## single Ca atom on S-deficient freestanding monolayer 1T-TiS$_{2}$, one S atom removed from the top surface, relaxed adsorption geometry, approach from above
r2SCAN+rVV10 results
remark: the spin state depends on the k-mesh
Hirshfeld moment of Ca: 0.06 μB
net spin moment: 3.73 μB